## AgIn₈ (I4/mmm)
DFT-PBEsol results
volume: 24.2 Å³/atom

## Pd₂NiSn (P4/mmm)
DFT-HSE06 results
volume: 14.9 Å³/atom

## Ba4AsTe2Br (I4/mmm)
DFT-r2SCAN results
volume: 41.7 Å³/atom

## MgRhNiIn (F4̄3m)
DFT (LDA) results
volume: 14.3 Å³/atom

## TiNb2Mo3 (Cmmm)
DFT-PBEsol results
volume: 16.0 Å³/atom

## Mg₄Pt₂GaPb (P6̄m2)
DFT (LDA) results
volume: 18.6 Å³/atom

## NaLi₂CrO₄ (I4̄2m), at p = 2.5 GPa
DFT-r2SCAN results
volume: 10.6 Å³/atom

## Pb₃CdSe₄ (R3̄m)
DFT-PBEsol results
volume: 26.7 Å³/atom